First-principles data

compound, system, functional, remark, work function shift relative to the uncoated surface [eV]
bare Mo(110) substrate, "ordered monolayer of the carboxylic acid C19H38O2 (R-COOH → RCOO* + ½ H2, R = octadecyl), grafting density 4.77 molecules/nm², 1 per simulation cell", r2SCAN+rVV10 on rev-vdW-DF2 geometries, "this kind of calculation missed its lab check; such changes were mostly too negative; a carboxylate has bent over, and binds through its carbon too", -0.92